Computed values

Crystal; Symmetry; System; Method; Remark; Result
ZrTiPd; P4/nmm; (100) surface, 7.9 Å film; GGA-PBEsol; doubtful: the average over energy may be far from the value at the Fermi level itself, and can even change the other way; density of states within about 0.2 eV of the Fermi energy 1.152 states/eV per atom
Al₅Co₆Nb(010) slab; Cmmm; thickness t = 12.2 Å; GGA-PBEsol; -; "density of states within about 0.2 eV of the Fermi energy 0.602 states/eV per atom; maximum local spin moment 0.000 μ_B"
VCrRuGa; F-43m; (110) surface, 4.2 Å film; SCAN+rVV10; doubtful; "density of states within about 0.2 eV of the Fermi energy 0.650 states/eV per atom; spin polarisation near the Fermi level -21.99 %; maximum local spin moment 3.273 μ_B"
MgRu2Al3; P4/mmm; -; SG4; -; density of states within about 0.2 eV of the Fermi energy 0.223 states/eV per atom
Ti3Cu2; I4/mmm; -; HISS; -; density of states within about 0.2 eV of the Fermi energy 0.683 states/eV per atom
Pd5Ge; C2/m; (110) surface, 4.4 Å film; SOGGA; -; density of states within about 0.2 eV of the Fermi energy 0.932 states/eV per atom
Ge₂LaNi₂Ti(112̄0) slab; P3̄m1; thickness t = 8.2 Å; GGA-PBEsol; -; density of states within about 0.2 eV of the Fermi energy 0.966 states/eV per atom
Al₅AuRu₄; P4/mmm; -; OFR2; -; density of states within about 0.2 eV of the Fermi energy 0.527 states/eV per atom